Calculated properties

AgPd6AuSn4 (space group P-3m1), at 1.5 GPa by PBEsol (remark: doubtful) → density of states within about 0.4 eV of the Fermi level 0.373 states/eV per atom
rubidium-intercalated graphite (RbC8), under an applied pressure of 16 GPa by LDA (remark: doubtful) → density of states within about 0.4 eV of the Fermi level 0.163 states/eV per atom
W3MoS2Te6 (space group Pm) by LAK → density of states within about 0.4 eV of the Fermi level 0.222 states/eV per atom
TaHf7Si8 (space group Pmmm) by MS2 → density of states within about 0.4 eV of the Fermi level 0.485 states/eV per atom
WNb3S7Se (space group P3m1) by LDA (remark: doubtful) → density of states within about 0.4 eV of the Fermi level 0.537 states/eV per atom
ZrMoCS (space group P-6m2), -0.5% biaxial strain in the (0001) plane by PBEsol → density of states within about 0.4 eV of the Fermi level 0.528 states/eV per atom, energy relative to the unstrained cell 0.761 meV/atom, mean in-plane stress, positive in tension -1.630 GPa
W2Sn2S3Se5 (space group Pm) by PBE+D3(BJ) → density of states within about 0.4 eV of the Fermi level 0.381 states/eV per atom
VSn3S8 (space group P2/m), under uniaxial strain of -0.75% in the [100] direction by LDA → density of states within about 0.4 eV of the Fermi level 0.345 states/eV per atom, spin polarisation near the Fermi level 38.19 %, largest spin moment on one atom 0.689 μB
MnFe2Pd4Pt5 (space group Pmm2) by TPSS → density of states within about 0.4 eV of the Fermi level 0.839 states/eV per atom, spin polarisation near the Fermi level -26.09 %, largest spin moment on one atom 3.805 μB
Mo3TaS8 (space group P-6m2) by PBE+D3(BJ) → density of states within about 0.4 eV of the Fermi level 0.175 states/eV per atom
LiNiI4, sheet by PBE → density of states within about 0.4 eV of the Fermi level 0.796 states/eV per atom
ScNbFe4 (space group P-6m2), under an applied pressure of 7.5 GPa by revPBE → density of states within about 0.4 eV of the Fermi level 1.033 states/eV per atom, spin polarisation near the Fermi level -4.01 %, largest spin moment on one atom 1.682 μB
CaPdCoAs2 (space group P-4m2) by r2SCAN → density of states within about 0.4 eV of the Fermi level 0.463 states/eV per atom, largest spin moment on one atom 1.639 μB
Sn4S3Se3Te2 (space group Pm) by PBE+D3(BJ) → density of states within about 0.4 eV of the Fermi level 0.213 states/eV per atom
NbWS2Se2 (space group Pm) by PBE → density of states within about 0.4 eV of the Fermi level 0.378 states/eV per atom
TaW2MoS8 (space group Pmm2) by optB86b-vdW → density of states within about 0.4 eV of the Fermi level 0.222 states/eV per atom
Hf3Si3As8 (space group Imm2) by PW91 → density of states within about 0.4 eV of the Fermi level 0.376 states/eV per atom
NiCoPt6 (space group P4mm) by PBE (remark: not the ground state) → density of states within about 0.4 eV of the Fermi level 1.425 states/eV per atom, largest spin moment on one atom 2.001 μB
PdPtNi6Si8 (space group Pm) by LDA → density of states within about 0.4 eV of the Fermi level 0.273 states/eV per atom
AgCuAs2S2 (space group Pmn21) by PBE → density of states within about 0.4 eV of the Fermi level 0.095 states/eV per atom
Hf2ZrNbO8 (space group P-4m2), under uniaxial strain of +1.5% in the [110] direction by PBE (remark: doubtful: the average over energy may be far from the value at the Fermi level itself, and can even change the other way) → density of states within about 0.4 eV of the Fermi level 0.259 states/eV per atom
Hf5NbC3N3 (space group P3m1) by r2SCAN → density of states within about 0.4 eV of the Fermi level 0.242 states/eV per atom
Al3V3N8 (space group P-6), under uniaxial strain of -0.8% in the [1-100] direction by PBE (remark: doubtful) → density of states within about 0.4 eV of the Fermi level 0.162 states/eV per atom
Hf3C2N (space group C2/m), (010) biaxial strain, ε = +2.25% by revTPSS → density of states within about 0.4 eV of the Fermi level 0.199 states/eV per atom, energy relative to the unstrained cell 21.14 meV/atom, mean in-plane stress, positive in tension 12.24 GPa